Calculated properties

At the r²SCAN level, Nb<sub>Ti</sub> (site 2 of 3) in monoclinic SrPb<sub>2</sub>Ti<sub>3</sub>O<sub>9</sub> in No. 6 (1 of 6 replaced) shows a ΔE<sub>sub</sub> of 1.63 eV.
According to TM, Mn<sub>V</sub> (site 1 of 2) in orthorhombic V<sub>3</sub>Cr<sub>5</sub> in No. 65 (1 of 12 replaced) (remark: doubtful: it includes the strain energy of another functional's geometry) has a ΔE<sub>sub</sub> of -0.08 eV.
According to HSE06, Ge<sub>Ga</sub> in orthorhombic PbGaBO<sub>4</sub> in No. 62 (1 of 4 replaced) (remark: doubtful: it includes the strain energy of another functional's geometry) has a ΔE<sub>sub</sub> of 2.33 eV.
According to r²SCAN-L, Ca substituting for Sn in RuSn2 in I4/mcm (1 in 16) (remark: doubtful: it includes the strain energy of another functional's geometry) has a ΔE<sub>sub</sub> of -0.68 eV.
According to optPBE-vdW, In<sub>Zn</sub> (site 1 of 4) in trigonal ordered Mg<sub>0.375</sub>Hg<sub>0.125</sub>Zn<sub>0.5</sub>Te in No. 156 (1 of 12 replaced) (remark: doubtful: it includes the strain energy of another functional's geometry) has a ΔE<sub>sub</sub> of 0.77 eV.
According to PBEsol, In<sub>Ir</sub> (8-fold site) in tetragonal Ti<sub>2</sub>FeIr<sub>2</sub>PdAl<sub>2</sub> in No. 115 (1 of 8 replaced) has a ΔE<sub>sub</sub> of 3.23 eV.
According to PET-OMat-S (machine-learned potential), As<sub>S</sub> (site 2 of 3) in monoclinic NbW<sub>3</sub>S<sub>3</sub>Se<sub>5</sub> in No. 6 (1 of 6 replaced) (remark: doubtful: it includes the strain energy of another functional's geometry) has a ΔE<sub>sub</sub> of 1.51 eV.
According to HSE06, Sn substituting for Si in Mg2SiO4 in P-3m1 (1 in 6) (remark: doubtful: it includes the strain energy of another functional's geometry) has a ΔE<sub>sub</sub> of 5.33 eV.
At the r²SCAN+rVV10 level, Pd substituting for Ni in TaNi4Cu in F-43m (1 in 16) (remark: doubtful: it includes the strain energy of another functional's geometry) shows a ΔE<sub>sub</sub> of 0.54 eV.
At the HSE06+D3(BJ) level, Si<sub>As</sub> (6-fold site) in monoclinic As<sub>2</sub>SSe<sub>2</sub> in No. 12 (1 of 12 replaced) (remark: doubtful: it includes the strain energy of another functional's geometry) shows a ΔE<sub>sub</sub> of -0.35 eV.
At the r²SCAN+D3(BJ)-ATM level, In substituting for Zn in Cu2ZnSiSe4 in Pmn21 (1 in 4) shows a ΔE<sub>sub</sub> of 1.40 eV.
At the PBEsol level, Cu<sub>Ni</sub> (site 2 of 2) in tetragonal TiCoNi<sub>6</sub> in No. 123 (1 of 24 replaced) shows a ΔE<sub>sub</sub> of 0.34 eV.
According to PET-OMAD-S (machine-learned potential), Cd<sub>Pd</sub> (next to 8 Pd and 4 Ta) in tetragonal TaPd<sub>6</sub>Bi in No. 123 (1 of 24 replaced) has a ΔE<sub>sub</sub> of 1.38 eV.
According to HSE06, Sr<sub>Mg</sub> in monoclinic Ca<sub>2</sub>MgRuO<sub>6</sub> in No. 12 (1 of 4 replaced) (remark: doubtful: it includes the strain energy of another functional's geometry) has a ΔE<sub>sub</sub> of 1.35 eV.
According to PET-OMat-S (machine-learned potential), Be<sub>Pd</sub> in C11b Ti<sub>2</sub>Pd (1 of 9 replaced) has a ΔE<sub>sub</sub> of 1.40 eV.
At the PBEsol level, Ba<sub>Rb</sub> (site 2 of 2) in monoclinic Rb<sub>2</sub>Po<sub>3</sub> in No. 9 (1 of 12 replaced) shows a ΔE<sub>sub</sub> of -1.56 eV.
According to r²SCAN+SOC, Hf<sub>Ba</sub> in monoclinic BaLaSi<sub>2</sub> in No. 11 (1 of 8 replaced) (remark: doubtful: it includes the strain energy of another functional's geometry) has a ΔE<sub>sub</sub> of 1.64 eV.
According to r²SCAN+SOC, Y<sub>Zr</sub> in tetragonal ZrIrIn<sub>5</sub> in No. 123 (1 of 4 replaced) has a ΔE<sub>sub</sub> of -1.17 eV.
According to MACE-MPA-0+D3(BJ) (machine-learned potential), C<sub>N</sub> (site 2 of 2) in triclinic Ga<sub>7</sub>N<sub>2</sub>P<sub>2</sub>As<sub>3</sub> in No. 1 (1 of 4 replaced) has a ΔE<sub>sub</sub> of 1.79 eV.
At the HSE06 level, Ni<sub>Cu</sub> in cubic MgYCu<sub>4</sub> in No. 216 (1 of 16 replaced) (remark: doubtful) shows a ΔE<sub>sub</sub> of 0.06 eV.
At the PBEsol level, Ca substituting for Rb in RbLaMo2O8 in P4/nnc (1 in 4) shows a ΔE<sub>sub</sub> of -0.67 eV.
At the r²SCAN level, As substituting for Se in InSbSe2 in R-3m (1 in 14) shows a ΔE<sub>sub</sub> of 0.56 eV.
According to optB86b-vdW, Re<sub>Pt</sub> in orthorhombic PtSi in No. 62 (1 of 16 replaced) (remark: doubtful: it includes the strain energy of another functional's geometry) has a ΔE<sub>sub</sub> of 0.65 eV.
According to PBEsol, In<sub>Ga</sub> in orthorhombic V<sub>4</sub>GaC<sub>2</sub> in No. 63 (1 of 6 replaced) has a ΔE<sub>sub</sub> of 1.58 eV.